Computed values

| crystal | case | method | remark | N↑ − N↓ summed over all Hf atoms [electrons] | N↑ − N↓ summed over all N atoms [electrons] | N↑ − N↓ summed over all O atoms [electrons] | N↑ − N↓ summed over all Zr atoms [electrons] |
|---|---|---|---|---|---|---|---|
| ferroelectric orthorhombic hafnium dioxide | pair made of nitrogen incorporated on the oxygen sublattice and zirconium incorporated on the hafnium sublattice, defect charge 0, S = 1/2, O position (3 × Hf, d_avg = 2.10 Å), ~C1 point symmetry | r2SCAN on HSE06 geometries | the electron may be partly the host's own | -0.01 | 0.82 | 0.20 | -0.01 |